Computed values

Task: estimate the DFT (r2SCAN) result for a (103) slab of BaAu2Ge2 (I4/mmm).
Answer: WF 3.69 eV

Q: What does DFT (PBEsol) give for a (101) slab of CaPd (Cmcm)?
A: The WF is 2.96 eV.

Q: What does DFT (r2SCAN) give for a (0001) slab of Hf3In2P2 (R-3m)?
A: The WF is 3.94 eV.

Task: estimate the r²SCAN+rVV10 result for a (001) slab of Y2BiTe3 (P-4m2).
Answer: WF 4.98 eV